{"formula": "the reaction Ru(CH2CHCHCH2)(CO)3(g) + 0.6136 chd(g) → Ru(s) + 21/22 C6H6(g) + 19/22 CH2CHCHCH2(g) + 3/2 CO2(g)", "case": "chd: 1,3-cyclohexadiene", "xc": "ωB97M(2) with measured sublimation enthalpies", "remark": "the same calculation in ωB97M-V missed its lab check", "enthalpy change of the reaction at 298 K [eV]": -0.49}
{"formula": "the reaction W((CH3)3CN)2(N(CH3)2)2(g) + 2 NH3(g) → W(s) + 3 HN(CH3)2(g) + 3 CH3NCH2(g)", "xc": "ωB97M-V with measured sublimation enthalpies", "remark": "this method missed its lab check", "enthalpy change of the reaction at 298 K [eV]": 4.16}
{"formula": "reaction 1/2 [ScI3]2(g) + 5/2 SiH3N(CH3)2(g) → ScSi(s) + 5/2 CH3NCH2(g) + 3/2 SiI2(g) + 5 H2(g)", "xc": "ωB97M-V with measured sublimation enthalpies and rev-vdW-DF2's formation energy of the solid", "remark": "this method missed its lab check", "enthalpy change of the reaction at 298 K [eV]": 6.52}
{"formula": "reaction Al(C2H5)3(g) + NiCp(NO)(g) → NiAl(s) + 5 C2H4(g) + CO(g) + 1/2 N2(g)", "xc": "CCSD(T) with measured sublimation enthalpies and rev-vdW-DF2's formation energy of the solid", "enthalpy change of the reaction at 298 K [eV]": -0.65}
{"formula": "reaction Ir(C2H4)2(acac)(g) → Ir(s) + 2 CH2CO(g) + 2 C2H4(g) + 1/2 C2H2(g) + H2(g)", "case": "acac: acetylacetonate", "xc": "ωB97M(2) with measured sublimation enthalpies", "remark": "the same calculation in ωB97M-V missed its lab check", "enthalpy change of the reaction at 298 K [eV]": 4.42}
{"formula": "gas–solid reaction Ti(CH3)Cl3(g) + 4 SiH2Cl2(g) → TiSi2(s) + 2 SiCl2(g) + CH4(g) + 7 HCl(g), written per Ti(CH3)Cl3 molecule", "xc": "CCSD(T) with measured sublimation enthalpies and rev-vdW-DF2's formation energy of the solid", "enthalpy change of the reaction at 298 K [eV]": 6.57}
{"formula": "the reaction Mo((CH3)3CN)2Cl2(g) + 3/2 CH3OH(g) → Mo(s) + 2 CH3C(CH3)NH(g) + 3/2 CO(g) + 2 CH4(g) + 2 HCl(g)", "xc": "ωB97M-V with measured sublimation enthalpies", "remark": "this method missed its lab check", "enthalpy change of the reaction at 298 K [eV]": 0.87}
{"formula": "reaction Rh(EtCp)(chd)(g) + 13/2 O3(g) → Rh(s) + C6H6(g) + 7 CO2(g) + 11/2 H2O(g)", "case": "chd: 1,3-cyclohexadiene", "xc": "ωB97M(2) with measured sublimation enthalpies", "remark": "the same calculation in ωB97M-V missed its lab check", "enthalpy change of the reaction at 298 K [eV]": -54.31}
{"formula": "reaction Cu(acac)2(g) + 2/7 (CH3)3CNH2(g) → Cu(s) + 2 CH3CHO(g) + 16/7 CH3CCH(g) + 2/7 CO(g) + 2/7 NO(g) + 5/7 O2(g)", "case": "acac: acetylacetonate", "xc": "ωB97M(2) with measured sublimation enthalpies", "remark": "the same calculation in ωB97M-V missed its lab check", "enthalpy change of the reaction at 298 K [eV]": 8.34}